## GaAl3N4 (space group Pmc21, #26), Pmc21 configuration, 33% heteroatomic pairs
DFT (LDA) results
remark: doubtful: it includes the strain energy of another functional's geometry
energy relative to the Pmc21 ordering with 42% unlike pairs: 0.558 meV/atom